Relaxed structures from a DFT study of Ge on Hf's site near the interface of monoclinic HfO2(001) on amorphous SiO2

They can include metastable forms and reference structures, such as a clean host or a free molecule. Learned potentials proposed many of the starting structures, and made any amorphous part.

A periodic cell (GeHf49O178Si39, charge -2), relaxed in HSE06:
267
Lattice="11.4649 0 0 0.1224 11.5557 0 0 0 26.6217" pbc="T T T"
O 10.495 1.849 0.093
O 0.58 4.042 0.086
O 1.057 6.697 0.136
O 2.933 8.7 0.148
O 3.483 11.338 0.09
O 7.963 9.07 0.177
O 7.204 6.515 0.329
O 5.718 4.467 0.432
O 2.784 2.289 0.511
O 9.627 5.244 0.475
O 0.593 9.247 0.506
O 7.396 0.247 0.655
Hf 5.641 11.287 0.671
Ge 4.538 6.123 0.778
Hf 10.012 9.017 0.93
Hf 0.762 2.233 1.243
Hf 7.603 4.742 1.183
Hf 9.05 0.862 1.393
Hf 4.612 3.096 1.471
Hf 0.163 5.625 1.565
Hf 2.4 10.035 1.561
O 8.177 2.748 1.732
Hf 6.911 7.876 1.651
O 1.186 0.324 1.782
O 3.534 4.842 1.774
O 5.746 9.566 1.761
O 10.575 7.346 2.009
O 5.452 1.433 2.42
O 10.054 10.71 2.392
O 0.894 3.758 2.566
O 10.775 1.765 2.731
O 7.788 6.064 2.72
O 3.181 8.499 2.748
O 8.558 8.631 2.719
O 3.912 10.986 2.736
O 6.212 4.046 2.838
O 1.548 6.258 2.943
O 8.134 0.604 3.293
O 3.464 2.811 3.256
O 10.35 5.131 3.277
O 1.117 9.731 3.253
O 5.87 7.521 3.452
Hf 7.133 2.34 3.627
Hf 0.307 11.545 3.616
Hf 2.593 4.657 3.68
Hf 9.499 6.948 3.731
Hf 4.809 9.284 3.683
Hf 3.97 1.013 4.034
Hf 10.848 3.37 4.144
Hf 1.763 7.948 4.133
Hf 8.647 10.31 4.059
Hf 6.306 5.665 4.237
O 1.916 0.752 4.429
O 6.642 10.056 4.41
O 8.836 3.077 4.506
O 4.295 5.377 4.523
O 11.204 7.584 4.6
O 5.854 1.329 5.049
O 1.292 3.643 5.124
O 10.515 10.558 5.051
O 8.224 5.937 5.236
O 3.662 8.219 5.228
O 11.132 1.47 5.339
O 4.359 10.701 5.332
O 6.593 3.785 5.409
O 8.927 8.402 5.389
O 2.05 6.085 5.465
O 3.582 2.031 5.924
O 1.356 9.005 5.93
O 8.264 11.3 5.916
O 10.493 4.371 5.992
O 5.944 6.606 6.092
Hf 6.272 10.966 6.246
Hf 1.579 1.735 6.258
Hf 8.48 4.064 6.347
Hf 10.842 8.634 6.327
Hf 3.912 6.364 6.384
Hf 9.889 0.418 6.686
Hf 5.305 2.741 6.705
Hf 3.108 9.652 6.737
Hf 0.767 5.064 6.784
Hf 7.703 7.351 6.804
O 8.957 2.229 7.138
O 6.697 9.13 7.102
O 2.135 11.45 7.061
O 4.358 4.524 7.163
O 11.3 6.861 7.254
O 6.201 1.046 7.664
O 1.642 3.358 7.731
O 10.867 10.292 7.654
O 8.57 5.653 7.832
O 3.989 7.963 7.811
O 4.775 10.526 7.931
O 0.093 1.295 7.953
O 7.017 3.628 8.007
O 9.346 8.2 8.047
O 2.444 5.92 8.066
O 8.814 0.083 8.52
O 1.994 9.3 8.517
O 4.276 2.425 8.553
O 11.15 4.712 8.648
O 6.66 7.042 8.711
Hf 7.904 1.87 8.887
Hf 5.662 8.812 8.925
Hf 1.083 11.115 8.857
Hf 3.318 4.201 8.963
Hf 10.231 6.516 9.063
Hf 4.703 0.592 9.272
Hf 9.375 9.842 9.345
Hf 0.157 2.891 9.364
Hf 7.1 5.206 9.436
Hf 2.488 7.559 9.447
O 2.705 0.247 9.679
O 7.389 9.544 9.731
O 9.63 2.441 9.879
O 5.09 4.895 9.871
O 0.525 7.111 9.937
O 11.248 10.131 10.21
O 6.581 0.839 10.258
O 2.013 3.171 10.318
O 8.95 5.397 10.449
O 4.416 7.737 10.413
O 7.333 3.292 10.539
O 5.135 10.226 10.515
O 0.462 0.99 10.551
O 2.823 5.593 10.645
O 9.688 7.919 10.738
O 4.316 1.616 11.075
O 2.103 8.847 11.116
O 8.962 10.957 11.142
O 11.248 3.865 11.267
Hf 2.322 1.201 11.514
O 6.702 6.12 11.534
Hf 9.215 3.628 11.585
Hf 4.702 5.929 11.615
Hf 7.059 10.45 11.593
Hf 0.112 8.262 11.701
Hf 6.126 2.197 11.784
Hf 10.747 11.534 11.822
Hf 3.843 9.465 11.895
Hf 1.554 4.581 12.017
Hf 8.413 7.02 12.352
O 7.532 8.753 12.371
O 3.023 11.144 12.368
O 5.003 3.846 12.496
O 1.455 6.886 12.579
O 11.012 9.847 12.723
O 9.625 1.639 12.815
O 2.532 2.881 12.849
O 7.19 0.668 12.886
O 7.603 3.069 13.046
O 3.997 7.722 13.015
O 9.357 4.922 13.111
O 5.456 10.493 13.092
O 0.666 0.642 13.164
O 10.478 7.066 13.166
O 3.285 5.393 13.268
Si 3.989 3.092 13.534
O 4.768 1.588 13.608
Si 8.232 1.702 13.645
Si 2.712 6.881 13.583
O 0.487 4.782 13.655
Si 10.599 5.583 13.924
Si 5.019 0.041 14.228
O 8.049 6.913 14.346
O 1.593 9.802 14.27
Si 0.797 11.252 14.459
O 3.88 3.502 15.05
O 2.308 7.387 15.073
O 3.913 11.036 15.078
O 10.771 10.979 15.093
O 8.17 1.683 15.273
O 6.113 0.243 15.392
O 10.445 5.415 15.532
Si 1.612 8.776 15.532
O 8.962 9.053 15.604
O 1.489 0.385 15.708
Si 8.183 7.621 15.76
O 11.534 8.601 15.949
Si 10.354 9.721 16.032
Si 6.866 1.379 16.235
Si 2.877 11.111 16.291
O 6.723 7.871 16.386
O 5.967 2.728 16.46
Si 4.573 3.574 16.487
O 2.436 9.586 16.68
O 4.724 5.154 16.774
O 8.92 6.788 16.973
Si 10.205 5.821 17.067
O 3.486 2.961 17.502
O 10.263 10.248 17.541
O 3.384 0.313 17.558
O 4.52 7.715 17.606
O 7.199 0.757 17.69
O 11.48 6.624 17.653
Si 6.036 8.303 17.762
Si 4.107 6.166 17.885
O 6.291 9.884 17.897
O 2.517 6.04 18.019
O 10.028 4.588 18.146
Si 3.052 1.679 18.366
O 1.483 1.692 18.708
Si 7.027 11.069 18.717
Si 1.136 6.377 18.776
O 6.582 7.64 19.146
Si 10.068 10.548 19.1
O 4.806 5.685 19.252
O 8.465 10.664 19.363
O 10.731 0.352 19.452
Si 10.689 4.337 19.637
O 3.972 1.726 19.67
O 0.635 5.138 19.684
O 1.314 7.689 19.678
Si 0.376 1.441 19.869
O 5.964 11.408 19.88
O 11.005 2.806 20.006
Si 6.038 6.388 20.016
O 10.75 9.373 19.985
O 7.243 5.339 20.18
O 1.828 10.104 20.472
Si 0.735 8.899 20.557
Si 4.823 0.81 20.683
O 9.713 4.871 20.802
O 1.182 0.971 21.21
Si 8.243 5.043 21.423
O 3.689 0 21.54
O 5.817 1.775 21.486
O 5.415 6.813 21.451
Si 2.213 11.216 21.605
O 7.724 3.649 22.12
O 5.198 4.227 22.061
O 0.595 8.462 22.103
Si 6.24 3.03 22.396
O 8.179 6.345 22.391
Si 5.041 5.75 22.617
O 1.776 10.582 23.039
O 3.582 5.928 23.226
Si 0.818 9.301 23.481
O 6.068 5.933 23.836
O 6.121 2.419 23.897
Si 7.51 6.639 23.872
O 10.849 9.822 23.979
O 10.19 0.723 24.298
O 7.296 8.168 24.307
O 11.277 3.024 24.431
O 1.833 4.605 24.434
O 8.341 10.461 24.47
O 3.584 1.427 24.618
Si 3.311 5.162 24.646
O 1.426 8.381 24.638
O 4.268 3.878 24.821
O 10.918 5.582 24.803
O 8.427 5.777 24.847
Si 9.87 10.794 24.802
Si 4.875 2.407 24.925
Si 0.426 4.368 25.116
Si 11.116 1.643 25.207
Si 7.357 9.465 25.311
O 5.969 10.215 25.626
O 1.148 1.078 25.651
Si 9.718 6.165 25.73
O 3.587 6.115 25.877
Si 2.77 1.089 25.984
O 9.972 7.713 25.994
Si 1.517 8.155 26.263
O 5.285 1.883 26.409
O 10.027 10.809 26.409

A periodic cell (GeHf99O356Si78, charge +2), relaxed in HSE06:
534
Lattice="11.5873 11.5557 0 -11.3424 11.5557 0 0 0 26.6217" pbc="T T T"
O 3.359 11.195 0.031
O -0.952 1.801 0.095
O 0.499 4.012 0.071
O 1.017 6.543 0.055
O -3.419 8.75 0.086
O 7.959 8.856 0.104
O -7.97 11.326 0.078
O -0.845 13.384 0.114
O 0.665 15.622 0.051
O 3.017 20.19 0.089
O 1.31 18.294 0.21
O -5.169 15.678 0.294
O 6.311 15.67 0.305
O -1.831 5.344 0.497
O 0.683 9.151 0.487
O 2.902 13.756 0.523
O -8.537 13.851 0.53
O -1.695 16.853 0.523
O 0.731 20.864 0.502
Ge 4.086 6.43 0.623
O 5.746 6.857 0.574
O -3.858 11.792 0.635
O 7.586 11.781 0.63
Hf -5.766 11.387 0.693
Hf 5.713 11.396 0.657
O -6.03 7.006 0.766
Hf 3.64 18.317 0.966
Hf -1.315 20.571 0.96
O 3.267 8.032 1.113
Hf -1.511 9.092 1.099
Hf 0.792 2.203 1.228
Hf 0.912 13.802 1.215
Hf -3.582 16.073 1.243
Hf -3.698 4.466 1.266
Hf 9.267 12.329 1.404
Hf -2.229 12.397 1.434
Hf -6.585 14.715 1.379
Hf 4.86 14.725 1.388
Hf -9.039 10.093 1.548
O 3.724 5.041 1.614
Hf 0.14 5.543 1.602
Hf 2.311 10.133 1.55
Hf 0.258 17.15 1.583
Hf -4.663 7.967 1.673
Hf 6.879 8.006 1.685
O 3.747 16.424 1.748
O 1.279 11.834 1.77
O -10.131 11.853 1.778
O 8.453 14.224 1.81
O -3.021 14.271 1.818
O -5.579 9.728 1.895
O 5.828 9.699 1.86
O -0.87 7.361 1.961
O -0.702 18.912 2.01
O -1.341 10.692 2.403
O 10.144 10.68 2.401
O -5.857 13.014 2.359
O 5.585 12.971 2.358
O 0.924 3.755 2.55
O -3.726 6.166 2.458
O 3.256 8.344 2.507
O 1.034 15.331 2.536
O -3.575 17.729 2.489
O -8.165 8.367 2.568
O -0.639 1.731 2.735
O -2.866 8.685 2.736
O 8.616 8.666 2.712
O -0.504 13.296 2.746
O 3.812 10.925 2.773
O -7.58 10.981 2.765
O -5.036 15.586 2.815
O 6.434 15.555 2.822
O 1.835 17.826 2.799
O 1.582 6.237 2.888
O -1.183 5.095 3.202
O 3.671 14.395 3.219
O -7.785 14.483 3.172
O -0.996 16.678 3.233
O 1.222 9.72 3.267
O -3.181 12.138 3.304
O 8.273 12.101 3.275
O 1.394 21.295 3.27
O 5.826 7.559 3.403
O -5.566 7.585 3.49
Hf 2.578 4.647 3.739
Hf -2.01 6.949 3.706
Hf 4.89 9.378 3.746
Hf -11.109 11.552 3.658
Hf 0.326 11.573 3.699
Hf 7.277 13.83 3.695
Hf -4.191 13.875 3.711
Hf 2.75 16.164 3.694
Hf -1.832 18.522 3.723
Hf -6.629 9.36 3.752
Hf -7.374 12.646 4.018
Hf 4.093 12.6 4.029
Hf -2.829 10.314 4.143
Hf 8.695 10.303 4.106
Hf 1.905 19.487 4.136
Hf -0.616 3.344 4.165
Hf -5.159 5.68 4.184
Hf 1.668 7.894 4.165
Hf -0.478 14.919 4.168
Hf -5.031 17.251 4.174
O 6.669 10.013 4.448
O 2.056 12.337 4.399
O -9.395 12.38 4.39
O -2.61 3.023 4.513
O 4.309 5.389 4.468
O -4.821 10.046 4.47
O -2.48 14.608 4.511
O 4.442 16.942 4.473
O -0.292 7.539 4.582
O -0.1 19.115 4.567
O 3.592 8.29 5.045
O 10.56 10.566 5.045
O -5.485 12.896 5.029
O 5.987 12.87 5.027
O 1.31 3.669 5.102
O -3.252 5.932 5.11
O -0.931 10.562 5.054
O 1.435 15.191 5.096
O -3.128 17.499 5.121
O -7.811 8.26 5.159
O -0.296 1.481 5.337
O -7.096 10.747 5.339
O 4.4 10.73 5.338
O -0.185 13.024 5.34
O 2.063 6.093 5.43
O -2.537 8.395 5.374
O 6.73 15.336 5.383
O -4.733 15.353 5.38
O 2.194 17.635 5.406
O -2.373 19.949 5.364
O -0.97 4.386 5.948
O 1.328 8.948 5.932
O -3.196 11.305 5.943
O 8.287 11.307 5.909
O -7.748 13.644 5.871
O 3.719 13.594 5.888
O 1.493 20.531 5.914
O -5.514 6.587 6.045
O 5.948 6.643 6.005
O -0.839 15.946 5.956
Hf 1.601 1.745 6.294
Hf -5.203 10.972 6.314
Hf 6.289 10.972 6.307
Hf 1.719 13.303 6.295
Hf -2.988 4.055 6.358
Hf 3.934 6.36 6.37
Hf -0.654 8.623 6.375
Hf -2.856 15.625 6.359
Hf 4.046 17.917 6.384
Hf -0.478 20.178 6.351
Hf 3.091 9.662 6.718
Hf -1.444 11.987 6.737
Hf 10.031 11.982 6.722
Hf -6.025 14.323 6.724
Hf 5.438 14.313 6.721
Hf 0.757 5.071 6.815
Hf -3.784 7.353 6.802
Hf -8.357 9.663 6.75
Hf 0.9 16.628 6.799
Hf -3.637 18.914 6.795
O 2.126 11.442 7.021
O -9.324 11.458 7.031
O 4.379 4.558 7.142
O -4.765 9.129 7.099
O 6.727 9.138 7.095
O -2.374 13.801 7.134
O 9.097 13.797 7.136
O 4.485 16.09 7.135
O -0.162 6.861 7.244
O -0.019 18.417 7.238
O -0.462 21.836 7.64
O 1.645 3.358 7.709
O 3.998 7.974 7.707
O -0.598 10.278 7.651
O -5.144 12.616 7.655
O 6.329 12.606 7.652
O 1.773 14.908 7.707
O -2.902 5.657 7.764
O -7.467 7.961 7.764
O -2.771 17.218 7.768
O 0.103 1.29 7.948
O -6.685 10.527 7.93
O 4.779 10.522 7.915
O 0.227 12.843 7.948
O 2.448 5.919 8.04
O -2.123 8.197 8.034
O -4.324 15.187 7.989
O 7.14 15.177 7.991
O 2.573 17.471 8.036
O -1.988 19.748 8.026
O 2.017 9.308 8.494
O -2.518 11.647 8.526
O 8.943 11.636 8.508
O -7.077 13.994 8.52
O 4.4 13.988 8.528
O 2.132 20.864 8.503
O -0.317 4.708 8.618
O -0.184 16.266 8.614
O -4.803 7.039 8.678
O 6.649 7.033 8.652
Hf 5.66 8.814 8.93
Hf -10.378 11.117 8.881
Hf 1.089 11.112 8.882
Hf -3.437 13.438 8.913
Hf 8.032 13.428 8.91
Hf 3.32 4.217 8.983
Hf -5.804 8.812 8.95
Hf 3.448 15.765 8.981
Hf -1.246 6.514 9.083
Hf -1.11 18.07 9.076
Hf -6.649 12.164 9.293
Hf 4.819 12.153 9.287
Hf 0.154 2.893 9.385
Hf -4.37 5.207 9.446
Hf -2.093 9.836 9.377
Hf 9.374 9.83 9.364
Hf 0.278 14.453 9.382
Hf -4.248 16.771 9.446
Hf 2.477 7.56 9.453
Hf 2.611 19.114 9.463
O -4.081 9.545 9.727
O 7.384 9.531 9.722
O -8.642 11.824 9.661
O 2.823 11.823 9.653
O -1.831 2.435 9.87
O 0.522 7.099 9.924
O -1.708 14 9.865
O -6.252 16.445 9.862
O 5.215 16.448 9.86
O 0.652 18.655 9.925
O -0.208 10.14 10.202
O 6.705 12.402 10.248
O -0.088 21.699 10.196
O 2.018 3.189 10.303
O -4.761 12.409 10.252
O 2.143 14.742 10.302
O -2.503 5.373 10.389
O -7.039 7.744 10.387
O 4.417 7.744 10.359
O -2.38 16.936 10.392
O 0.463 0.998 10.549
O -6.333 10.238 10.512
O 5.133 10.234 10.502
O 0.585 12.552 10.549
O 7.457 14.848 10.531
O -4.007 14.854 10.531
O 2.832 5.607 10.638
O 2.958 17.163 10.635
O -1.776 7.92 10.725
O -1.647 19.475 10.721
O 2.105 8.829 11.1
O -2.497 10.952 11.142
O 8.966 10.951 11.13
O -7.031 13.192 11.06
O 4.435 13.18 11.059
O 2.233 20.387 11.106
O -0.217 3.868 11.253
O -0.091 15.424 11.251
O -4.751 6.117 11.51
Hf -9.028 12.772 11.534
Hf 2.439 12.773 11.53
O -4.632 17.681 11.498
Hf -2.253 3.622 11.594
Hf 4.704 5.921 11.631
Hf -4.409 10.465 11.609
Hf 7.058 10.458 11.602
Hf -2.127 15.18 11.592
Hf 4.83 17.477 11.635
Hf 0.111 8.247 11.719
Hf 0.238 19.8 11.718
Hf -0.708 11.535 11.841
Hf 10.753 11.533 11.835
Hf -5.218 13.761 11.801
Hf 6.246 13.755 11.797
Hf -7.611 9.467 11.904
Hf 3.851 9.467 11.89
Hf 1.548 4.596 12.039
Hf 1.675 16.152 12.038
O -8.447 11.141 12.331
O 3.01 11.136 12.324
Hf -3.065 7.035 12.402
O -3.955 8.761 12.37
O 7.52 8.759 12.371
Hf -2.935 18.587 12.392
O -6.335 15.423 12.491
O 5.13 15.416 12.488
O 1.459 6.87 12.577
O 1.587 18.423 12.577
O -0.456 9.833 12.708
O -0.333 21.387 12.701
O 2.541 2.896 12.848
O -1.712 13.208 12.793
O 9.753 13.207 12.79
O 2.664 14.449 12.846
O -4.141 12.231 12.876
O 7.325 12.226 12.872
O -7.456 7.696 12.989
O 4.006 7.695 12.973
O -3.731 14.627 13.041
O 7.732 14.623 13.039
O -2.129 4.948 13.081
O -6.015 10.516 13.084
O 5.447 10.514 13.076
O -1.998 16.5 13.082
O -0.989 7.068 13.172
O -10.653 12.203 13.152
O 0.812 12.209 13.156
O -0.862 18.621 13.171
O 3.281 5.386 13.275
O 3.407 16.939 13.273
Si -7.348 14.673 13.549
Si 4.118 14.67 13.548
O 0.458 4.775 13.649
Si 2.717 6.881 13.589
O -6.561 13.165 13.591
O 4.9 13.16 13.591
Si -3.097 13.261 13.648
Si 8.367 13.257 13.645
O 0.586 16.33 13.648
Si 2.842 18.433 13.593
Si -0.891 5.579 13.937
Si -0.763 17.133 13.938
Si -6.312 11.618 14.236
Si 5.154 11.613 14.232
O 1.603 9.829 14.267
O 1.726 21.376 14.263
O -3.398 6.936 14.372
O -3.275 18.474 14.36
Si -10.643 11.277 14.47
Si 0.826 11.286 14.476
O 2.318 7.416 15.06
O -0.678 11.016 15.064
O 10.78 11.004 15.05
O -7.554 11.077 15.066
O 3.918 11.065 15.068
O -7.446 15.07 15.064
O 4.021 15.074 15.061
O 2.437 18.963 15.065
O -3.145 13.233 15.268
O 8.322 13.234 15.264
O -5.208 11.808 15.383
O 6.26 11.809 15.377
O -1.07 5.373 15.532
Si 1.621 8.805 15.536
O -0.938 16.926 15.534
Si 1.746 20.355 15.536
O -2.492 9.101 15.571
O 8.975 9.079 15.561
O -9.843 11.957 15.723
O 1.635 11.967 15.724
Si -3.239 7.66 15.787
Si -3.119 19.197 15.776
O 0.078 8.642 15.957
Si -1.104 9.766 16.018
O 0.203 20.194 15.956
Si -0.984 21.312 16.008
Si -4.45 12.938 16.238
Si 7.015 12.941 16.232
Si -8.568 11.132 16.304
Si 2.902 11.132 16.305
O -4.695 7.865 16.429
O 6.764 7.854 16.407
O -5.338 14.292 16.439
O 6.125 14.293 16.435
Si -6.728 15.138 16.497
Si 4.734 15.139 16.497
O -8.998 9.6 16.674
O 2.462 9.603 16.678
O 4.787 5.158 16.783
O 4.908 16.712 16.793
O -2.441 6.874 16.986
O -2.335 18.406 16.982
Si -1.216 5.831 17.072
Si -1.097 17.377 17.076
O -1.212 10.312 17.517
O 10.241 10.31 17.502
O -7.799 14.527 17.526
O 3.66 14.523 17.521
O 0.148 6.547 17.563
O 4.571 7.711 17.649
O -7.93 11.883 17.567
O 3.541 11.881 17.57
O 0.254 18.109 17.575
O -6.891 7.706 17.665
O -4.132 12.323 17.695
O 7.335 12.33 17.69
Si -5.383 8.31 17.802
Si 6.08 8.32 17.774
Si 4.199 6.152 17.923
O -5.147 9.894 17.907
O 6.322 9.903 17.86
Si 4.313 17.705 17.932
O 2.62 5.988 18.105
O 2.731 17.549 18.094
O -1.446 4.658 18.207
O -1.317 16.199 18.212
Si -8.259 13.249 18.379
Si 3.213 13.246 18.382
O 1.511 1.713 18.703
Si -4.421 11.082 18.727
Si 7.044 11.078 18.704
O 1.643 13.257 18.725
Si 1.202 6.351 18.76
Si 1.318 17.912 18.764
Si -1.387 10.581 19.083
Si 10.072 10.577 19.068
O -4.812 7.67 19.193
O 6.654 7.701 19.173
O 4.961 5.678 19.265
O 5.057 17.222 19.281
O -2.983 10.69 19.379
O 8.476 10.685 19.365
O 10.875 11.92 19.44
O -0.584 11.921 19.462
O 1.335 7.7 19.622
O 1.455 19.258 19.626
Si -0.749 4.362 19.672
O 0.657 5.165 19.712
O -7.36 13.28 19.703
O 4.12 13.282 19.7
Si -0.62 15.914 19.68
O 0.784 16.72 19.714
Si 0.392 1.459 19.848
O -0.702 9.381 19.938
O -5.488 11.407 19.892
O 5.967 11.38 19.866
Si 0.525 13.011 19.871
O -0.589 20.933 19.921
O -0.444 2.821 19.995
Si 6.14 6.446 20.042
O -0.305 14.376 20.019
Si -5.336 6.412 20.057
O -4.111 5.406 20.307
O -3.97 17.013 20.311
Si 0.745 8.902 20.489
O -9.64 10.11 20.454
O 1.844 10.101 20.464
Si 0.854 20.46 20.489
Si -6.521 12.338 20.698
Si 4.966 12.334 20.683
O -1.675 4.851 20.909
O -1.549 16.409 20.913
O -10.153 12.544 21.201
O 1.321 12.525 21.224
Si -3.141 4.995 21.527
O -5.978 6.804 21.504
O 5.472 6.846 21.478
O 5.982 13.257 21.519
Si -3.014 16.566 21.529
Si -9.264 11.224 21.579
Si 2.23 11.215 21.586
O -7.66 11.531 21.557
O 3.829 11.533 21.555
O -5.533 13.27 21.562
O 0.58 8.453 22.049
O 5.355 15.731 22.018
O -6.124 15.771 21.983
O 0.679 20.019 22.045
O -3.6 15.153 22.131
O 7.881 15.147 22.171
Si 6.385 14.538 22.385
Si -5.101 14.576 22.37
Si 5.047 5.721 22.551
O -3.16 6.203 22.641
Si 5.178 17.238 22.585
O -3.044 17.74 22.672
O -9.749 10.598 23.02
O 1.779 10.563 23.034
O 3.555 5.836 23.115
O 3.692 17.364 23.14
Si 0.793 9.308 23.396
Si 0.878 20.873 23.397
O -5.423 5.826 23.866
Si -4.052 6.642 23.927
O -0.64 9.802 23.95
O 6.181 13.998 23.912
O -5.287 14.111 23.923
O -5.339 17.412 23.851
Si -3.929 18.159 23.973
O -0.559 21.338 23.956
O -4.353 8.197 24.203
O 7.151 8.165 24.248
O -1.22 12.243 24.343
O 10.294 12.235 24.32
O -0.144 2.945 24.407
O 1.744 4.716 24.438
O -0.129 14.536 24.422
O 1.847 16.184 24.359
O -3.141 10.387 24.519
O 8.291 10.424 24.494
Si 3.247 5.216 24.574
O 1.317 8.353 24.623
O 3.652 12.935 24.591
O -7.806 13.062 24.598
Si 3.351 16.693 24.577
O 1.474 19.952 24.587
O -0.745 5.431 24.716
Si -1.615 10.744 24.805
Si 9.825 10.753 24.79
O -0.6 17.057 24.763
Si 4.924 13.942 24.898
Si -6.522 14.04 24.928
O 4.261 15.4 24.968
Si 0.363 4.317 25.088
O -7.184 15.516 25.055
Si 0.465 15.898 25.059
Si -0.332 1.579 25.205
Si -0.262 13.164 25.208
O -3.245 6.17 25.257
Si -4.144 9.381 25.295
Si 7.296 9.412 25.282
O -3.174 17.564 25.283
O 3.483 6.394 25.643
Si -1.724 6.183 25.732
O 5.95 10.178 25.702
O -10.181 12.604 25.699
O 1.231 12.611 25.657
O 3.563 17.729 25.737
O -5.462 10.145 25.771
Si -1.643 17.76 25.766
O -1.073 7.725 25.889
Si 0.626 7.931 26.02
Si 2.86 12.58 25.959
Si -8.547 12.658 25.985
O -1.193 19.265 26.012
Si 1.522 19.77 26.181
O -1.415 10.702 26.419
O 9.985 10.757 26.412
O 5.324 13.334 26.372
O -6.112 13.377 26.374
